DFT results

r²SCAN gives Mn substituting for Fe in Hf2Fe2Zn (P4/mbm) (1 in 12) a density of states N(E) averaged over approximately EF ± 0.4 eV of 0.719 states/eV per atom, a near-EF spin polarization of -1.96 %, a net magnetic moment of the simulation cell (spin only) of 16.84 μB and a highest spin moment of any atom of 1.981 μB.